Computed values

Calculations on the reaction Ga* + F* + SiH4(g) → GaH* + SiH3F(g) at a top Ga atom (originally bonded to 3 N and 3 F) on GaN(0001):F (3 F per 4 top Ga) (surface unit cell of 1.40 nm²) with RPBE//r²SCAN+rVV10 (remark: not checked against measurements; the polar slab has an unscreened field) yield a reaction energy of the ligand's uptake of -0.36 eV.

With transition-state theory on rev-vdW-DF2//r²SCAN+rVV10, we obtain for the reaction N2H4(g) → N2H3* + H* (dissociative adsorption; N2H3 goes to the Al adatom and H to the N rest atom) at an adatom and the nearest rest atom (bare Al and bare N) on clean AlN(000-1)-2×2 with Al adatoms (1.00 nm² cell) (remark: r2SCAN+rVV10 missed its lab check on barriers) a lg(k/s⁻¹), adsorbed state → TS, at 1100 °C of 11.3, a lg(k/s⁻¹), adsorbed state → TS, at 1350 °C of 11.5 and a lg(k/s⁻¹), adsorbed state → TS, at 1600 °C of 11.6.

With RPBE ΔSCF on r²SCAN+rVV10 geometries, we obtain for an O atom (in O3Ru; bonded to Ru, and to Si and Co of the surface) of reacted RuO4 (split into O3Ru (on Co and Si) and O (on Co and Si)) on (111)-oriented CoSi₂ with a bare surface ending in the atomic planes Si, Co, Si (surface coverage 0.91 nm⁻²) (remark: its lab check passed, but had no case like this; other products may be lower) a binding energy of the O 1s photoemission line (zero at the Fermi level, calibrated using one measured line) of 530.45 eV.

Calculations on an O atom (bonded to 4 Zn; 3.32 Å from the defect) at an O vacancy (charge 0; the missing O was bonded to 1 Ga and 3 Zn; nearest metals Zn at 1.5 Å, Zn at 1.6 Å, Zn at 1.6 Å, Ga at 2.6 Å and Zn at 3.2 Å) in amorphous ternary oxide containing gallium and zinc in a mole ratio of 1 to 5 with HSE06 on r²SCAN geometries (remark: such values missed their lab check; a learned potential made the glass) yield a ¹⁷O quadrupolar coupling constant C_Q of 1.95 MHz.

With DFT-r2SCAN, we obtain for Cd_B-doped cubic BN (F-43m) at 1.56% B-site occupancy (1.3×10^21 cm^-3) (periodically doped with neutral impurities, r2SCAN cell parameters from before doping, excluding SOC) (remark: not checked against measurements) a net magnetic moment per dopant of 1 μB, a spin magnetic moment at the Cd site of 0.14 μB and a moment carried by the atoms neighbouring cadmium of 0.46 μB.

With rev-vdW-DF2 on r²SCAN+rVV10 geometries, we obtain for free-standing monolayer h-BN with a four-atom hole (one N and its three neighbours) whose 6 rim atoms each carry one H, plus one adsorbed Ca atom (remark: the same calculation in r2SCAN+rVV10 missed its lab check) a binding energy at the most stable site, relative to the free atom (positive = bound) of 0.29 eV, a penetration transition-state energy vs. free atom of 0.93 eV, an energy relative to an adatom on the pristine sheet at its deepest site of -0.08 eV and a relative energy of the pass-through transition state (zero: adatom on pristine sheet) of 1.14 eV.

Calculations on RhSi (rhodium silicide) in P2₁3, cubic (B20 structure, loaded in tension along [111] under uniaxial stress) with RPBE yield a true stress at 27.5% tensile strain of 17.3 GPa.

With ωB97M-V/C-PCM//B3LYP-D4, we obtain for the aqueous oxidation of the Ge-Ge bond of Ge(OH)2-Ge on an edge of a ten-atom cage cut from germanium and capped with H, as on a (100) face (a cluster model of germanium) by peracetic acid (multistep oxidation in 1 M etchant with 3 extra explicit solvent waters) (remark: this method missed its lab check) a free energy of the pre-reaction complex with respect to the isolated reactants at 25 °C of 25.3 kJ/mol, a Gibbs free energy of the first transition state (Ge-O bond formation and 2 H transfers) relative to the separated reactants at 25 °C of 79.9 kJ/mol, a ΔG(INT1, adduct) at 25 °C relative to separated reactants of 72.8 kJ/mol, a ΔG(separated reactants → TS2) at 25 °C (H transfer) of 72.2 kJ/mol, a Gibbs free energy change from the separated reactants to the second intermediate, an adduct, at 25 °C of 28.3 kJ/mol and a Gibbs free energy of the product complex relative to the separated reactants at 25 °C of -333.6 kJ/mol.

With DFT-PBEsol, we obtain for the band of the Si-O stretch of OH bonded to Si (mixed with the bend of OH bonded to Si; motion of the slab's own bonds; 5 modes per cell) at the reacting site before the step O-SiMe3* + AlMe3 → O-AlMe2* + SiMe4 (earlier: SiMe3(NMe2) binds at O-H and loses NMe2 as HNMe2) on α-cristobalite SiO2(101) with 4.9 single silanols per nm² (1.6 nm² cell) a mean length of the bonds involved in the stretch of 1.640 angstrom.

With rev-vdW-DF2//r²SCAN+rVV10, we obtain for the ligand transfer F* + HCOOH → HCOO* + HF, which hands HCOO to a top Mg atom (originally bonded to 5 F) on (110) MgF₂ surface (surface unit cell of 1.58 nm²) (remark: r2SCAN+rVV10 missed its lab check on barriers; a lower path may exist) a forward activation barrier starting from the adsorbed reactant of 1.22 eV, a transition state energy with respect to the separated reactants of -0.18 eV, a reverse reaction barrier with the products still adsorbed of 1.23 eV and an overall activation energy with desorption included, taken as the largest climb from any state to a later one of 1.22 eV.

With r²SCAN+rVV10, we obtain for initially bare Cu2O(111), after adsorbing 7.3 HCl per nm² (1.24 nm² cell) (remark: a rebuilt layer, which a real surface needn't reach) a mean QTAIM (Bader) atomic charge of added Cl bonded to 2 Cu of -0.59 e and an average Cl-Cu distance for added Cl with 2 bonded Cu neighbors of 2.230 angstrom.

Calculations on C2H4 adsorbed on bare Ni(111) (coverage 1.20 per nm², intact) with rev-vdW-DF2 yield a min. d(C–Ni), adsorbate C to surface Ni of 1.97 angstrom.

With rev-vdW-DF2, we obtain for isopropanol on bare platinum(111) (molecularly adsorbed at 0.94 per nm²) a min. d(O–Pt), adsorbate O to surface Pt of 2.31 angstrom.

With r²SCAN+rVV10 on rev-vdW-DF2 geometries, we obtain for an ordered monolayer of the sulfonic acid C10H5F17O3S (R-SO3H → RSO3* + H*, R = 1H,1H,2H,2H-perfluorodecyl, H* on a surface anion) on bare rutile SnO2(110) (3.11 molecules per nm², 2 per cell) (remark: this kind of calculation missed its lab check; sensitive to the slab's thickness; such changes were mostly too negative) a Φ_coated − Φ_uncoated (step in E_vac at zero band bending) of 0.07 eV.

Calculations on a slab model of the tetragonal HfO₂ (101) surface (P42/nmc, free-standing, 6 cation layers) (indexed on a 3.6 × 3.6 × 5.2 Å cell, with 2 H2O taken up on each face, doped with 2 Y for Hf and 1 O vacancy per 45 Å² cell, dopants in the second cation layer at the face with the lower vacuum level before doping) with LDA on r²SCAN+rVV10 geometries (remark: not checked against measurements) yield a ΔE_sol (host + bixbyite Y₂O₃ → doped host + monoclinic HfO₂) of -0.383 eV per Y.

Calculations on the reaction Si2H6* → SiH3SiH2* + H* on Si-terminated NiSi2(111) precovered with 1.7 PF3 per nm² (1.15 nm² cell) with harmonic transition-state theory on optB88-vdW//rev-vdW-DF2 (remark: the same calculation in rev-vdW-DF2 missed its lab check on clean surfaces' barriers) yield a base-10 logarithm of the forward reaction rate constant in s⁻¹ at 200 °C of 6.3, a base-10 logarithm of the forward reaction rate constant in s⁻¹ at 300 °C of 7.3, a base-10 logarithm of the forward reaction rate constant in s⁻¹ at 400 °C of 8.0 and a log10 of the reactive sticking coefficient at 300 °C, neglecting site blocking by the layer of -3.4.

With LAK ΔSCF on r²SCAN geometries, we obtain for the O atom (of those within 4 Å) whose 1s level changes most at an O vacancy holding one H (charge -1; with two electrons trapped on metals) in amorphous ternary oxide containing gallium and zinc in a mole ratio of 1 to 1 (remark: not checked against measurements; a learned potential made the glass; without the cell's charged background, about 0.2 eV higher per unit of positive charge; some sites may ionize in a larger cell; some sites aren't minima in HSE06; some sites include a lasting rearrangement of the glass) a chemical shift of the O 1s binding energy with respect to its average in the defect-free film, averaged over the 7 O atoms bound to 1 Ga and 2 Zn of -0.53 eV.

With ωB97X-D3(BJ), we obtain for gaseous MoO2(C2H5)2 an electric dipole magnitude of 4.09 D.

Calculations on an In atom (in CH3In; bonded to C, and to 3 Ta of the surface) of reacted InMe3 (split into CH3In (on Ta) and 2 × CH3 (on Ta)) on pristine Ta(110) (surface coverage 0.81 nm⁻²) with PBEsol ΔSCF on r²SCAN+rVV10 geometries (remark: not checked against measurements; other products may be lower) yield a work-function-corrected In 3d5/2 core-level shift relative to In bonded to 3 C in gaseous InMe3 (adsorbate-free surface Φ added) of -1.84 eV.

Calculations on an O–Nb defect pair (Oᵢ–Nb_Hf) in monoclinic hafnium dioxide in P2₁/c, monoclinic (charge -2, spin 1/2, about C1 symmetry, nucleus: Nb with 8 O at 2.03 to 2.37 Å, part of the defect and with the most spin) with DFT-HSE06 yield a spin-up minus spin-down electron count in the atom's Voronoi cell of 0.786 electrons, a s-orbital spin population in the atom's PAW sphere of 0.006 electrons, a local p-channel spin population (PAW-sphere projection) of 0.006 electrons and a N_d↑ − N_d↓ in the atom's PAW sphere of 0.765 electrons.

Calculations on a Zn atom (with a share of the trapped electrons; neighbours O at 1.98, 2.06 and 2.09 Å; nearest metal Zn at 2.60 Å; 1.67 Å from the defect) at an O vacancy (charge 0; the missing O was bonded to 1 In and 3 Zn; nearest metals Zn at 1.7 Å, Zn at 1.7 Å, Zn at 1.7 Å, In at 2.5 Å and In at 3.4 Å) in amorphous In-Zn oxide (In:Zn = 1:5) with HSE06 ΔSCF on r²SCAN geometries (remark: not checked against measurements; a learned potential made the glass) yield a zinc 2p core-level binding energy minus its mean value in the film without defects of 0.04 eV.

With RPBE//rev-vdW-DF2, we obtain for the surface reaction Ir(CH₂CHCH₂)(CO)₃_ads → Ir(CH₂CHCH)(CO)₃_ads + H_ads on Ir(111) with 3.1 × 10¹⁴ cm⁻² of preadsorbed CH₂CHCH₂ (1.61 nm² surface supercell) (remark: the barrier may be far too high, as the path may not begin at the reactant's lowest pose) a transition-state energy referenced to the vapor-phase reactant of 1.30 eV.

With DFT-r2SCAN, we obtain for a Si dangling bond (backed by three Si) with added SH near the interface of HfSiO4 on Si(001) (0.6 Å into the Si from interface 2, the lower (001) face of Si against HfSiO4) (remark: one site in one model; the site was built around H, so may be tight; a lower structure may be missing; its depth differs with its charge; not checked against measurements) an E_bind (>0 = bound) relative to free SH•, charge 0 before and after of 3.05 eV, a binding energy of SH (positive for bound) referenced to the free SH radical, E_F at the valence-band maximum of Si of 3.05 eV, an energy released on binding a free SH radical, Fermi level at the middle of the Si band gap of 3.05 eV and a binding energy (positive if bound) relative to a free SH radical, Fermi level at the CBM of Si of 2.88 eV.

With r²SCAN+rVV10, we obtain for the removal of one surface atom as GeH(g) on initially bare Si0.5Ge0.5(100), with buckled dimers (p(2×2)), after adsorbing 1.6 H per nm² (1.23 nm² cell) (remark: not checked against measurements; an upper bound; one random arrangement of the alloy) a minimum removal energy over the sites sampled, any ligands coming from the surface of 5.82 eV.

Calculations on a freestanding 1.12-nm-thick (101)-oriented thin film of CuAl₂ (copper dialuminide) in I4/mcm, tetragonal (18 atomic planes, both sides ending in Al 0.34 Å above the adjacent Cu plane as cut, ordered O overlayer adsorbed on the upper side at 4.3 atoms nm⁻², current in the [010] direction at 300 K) with PBEsol on rescaled r²SCAN geometries (remark: not checked against measurements) yield a Sharvin conductance per unit width of 7.69 G₀/nm, a G_ballistic/A of 0.529 ×10¹⁵ S/m², a ballistic G/A as a fraction of the bulk value of 0.555 and a conductivity relative to bulk at the same constant relaxation time of 0.297.

With RPBE on rescaled r²SCAN geometries, we obtain for the defect pair of titanium and off-center fluorine, each replacing one aluminum atom, in Al (aluminum) in Fm3̄m, cubic (4.97 Å pair in a 108-site cell, parent sites 3.99 Å apart, no host atom common to both first shells, F–Al coordination number 3) (remark: the same calculation in r2SCAN missed its lab check on indium's pairs in Cu and Ag; may include binding to the vacancy beside F; the interaction reaches far, so further shells and periodic images may matter; may not be converged with the k-mesh) a binding energy (positive for attraction) of 0.078 eV.

With DFT-r2SCAN, we obtain for an O atom (neighbours Ga at 1.84 Å (which has 4 O), Zn at 2.05 Å (5 O), In at 2.07 Å (3 O); 3.35 Å from the defect) at an O vacancy with one H 2.5 Å away (charge 0; as H on metal; the missing O was bonded to 1 In, 1 Ga and 1 Zn; the metals nearest to the vacant site are In at 2.0 Å, Zn at 2.2 Å, In at 2.6 Å, Ga at 3.1 Å and Zn at 3.1 Å) in amorphous InGaZnO4 of low density (5.24 g/cm³) (remark: not checked against measurements; a learned potential made the glass; this form is never the stable one in HSE06) a ¹⁷O Fermi contact term of -37.0 MHz, a ¹⁷O HFC tensor principal value of least magnitude of -27.6 MHz, a principal value of A(¹⁷O) with the second-largest magnitude of -28.1 MHz and a ¹⁷O HFC tensor principal value of greatest magnitude of -55.4 MHz.

Calculations on randomly placed Ni atoms on Al sites in Ni3Al in Pm-3m (5.8 per 100 lattice sites, or 23% of the Al sites, begun with parallel moments) with DFT-PBEsol yield an RMS atomic displacement from lattice sites of 0.02 angstrom and a largest eigenvalue of the strain tensor relative to the volume-matched perfect crystal, in any cell, accurate to within 2 points of 0.0 %.

With RPBE, we obtain for a 4-atom Mg cluster on bare θ-TaN(0001), ending in Ta (lowest form found, unreacted with the surface) (remark: the same calculation in r2SCAN+rVV10 missed its lab check) a cluster binding energy per atom vs. separated adatoms on the surface (positive = bound) of -0.08 eV, an energy cost of splitting off one atom as an isolated adatom of -0.15 eV, an E_f/atom, referenced to the bulk metal of -0.52 eV, an E_b/n relative to isolated gas-phase atoms (positive = bound) of 1.85 eV and a fragmentation energy into adsorbed clusters of 2 and 2 atoms of -0.08 eV.

Calculations on the surface step CH₃C(C)NCCH₂* → CH₃CC* + CH₂CN* on aluminum/copper-terminated η2-CuAl(001), cell axes b < c < a with RPBE//rev-vdW-DF2 yield an intrinsic activation energy of the surface step, from the adsorbed reactant of 1.24 eV.

With LAK on r²SCAN geometries, we obtain for an O atom (bonded to 2 In and 2 Ga; 3.99 Å from the defect) at interstitial H (charge -1; as a hydroxyl; nearest metals In at 2.6 Å, In at 2.6 Å, In at 2.6 Å, Ga at 2.8 Å and In at 2.9 Å) in amorphous ternary oxide containing indium and gallium in a mole ratio of 2 to 1 (remark: such values missed their lab check; a learned potential made the glass; it may ionize in a larger cell; metals trap two of the electrons, and in HSE06 such forms are almost never as stable as charge +1) a ¹⁷O quadrupolar coupling constant C_Q of 2.28 MHz.

With optB88-vdW on rev-vdW-DF2 geometries, we obtain for an ordered monolayer of the phosphonic acid C6H7O3P (R-PO(OH)2 → RPO3H* + H*, R = phenyl, H* on a surface anion) on clean rutile GeO₂(110) (remark: this kind of calculation missed its lab check; sensitive to the slab's thickness; at one density or more, not every molecule is bonded to the surface; at one density or more, protons moved, so the layer isn't quite the equation's product; at one density or more, a proton has passed between the heads, so the equation gives their average form) a surface density that minimises the energy per adsorbed molecule (2.8, 3.74 and 4.2 compared) of 2.80 molecules/nm².